Hf/BP(001) by DFT (r2SCAN) → specific interface energy γi -0.15 J m-2
Gd on AlP(110) by DFT (r2SCAN) → specific interface energy γi -2.22 J m-2
YAu on GaN(000-1) by DFT (r2SCAN) → specific interface energy γi 0.68 J m-2
CrP2/AlN(0001) by DFT (r2SCAN) → specific interface energy γi 2.11 J m-2